First-principles data

An ordered monolayer of the carboxylic acid C12H25NO2 (R-COOH → RCOO* + ½ H2, R = 11-aminoundecyl) on bare Ru(0001) (3.97 molecules per nm², 1 per cell) was studied in rev-vdW-DF2, where its n(gauche) for the tail bonds equals 0 per cell, its average number of bonds anchoring the adsorbate to the surface equals 2 per molecule and its average length of the bonds between the molecule's oxygen and surface ruthenium equals 2.10 Å.